DFT-PBEsol gives the band of the Si-C stretch of CH3 bonded to Si (mixed with the skeletal bend at Si bonded to C, two N and O; one mode per cell) at the reacting site after the step O-H* + SiMe2(NMe2)2 → O-SiMe(NMe2)2* + CH4 on SiO2(101) (α-cristobalite, 4.9 single silanols/nm²) (1.6 nm² cell) (remark: not checked against measurements; the product may have lower forms) an IR intensity per cell with the field normal to the surface of 1.3 km/mol.
r²SCAN+rVV10 predicts that the band of the Si-H stretch of SiH bonded to three Si (one mode per cell) at the reacting site before the step Si-H* + BCl3 → Si-BCl2* + HCl on H-saturated Si(100)-2×1 (two H per dimer, one on each Si) (1.2 nm² cell) (remark: not checked against measurements; this method's intensities are noisy on Si and Ge, and weak ones by twofold or more) has an IR intensity per cell with the field normal to the surface of 17 km/mol.